- Σ11 (441)/(-2-25)[1-10] asymmetric tilt grain boundary in bcc W: RPBE (remark: not checked against measurements) work of separation of the interface 4.22 J/m²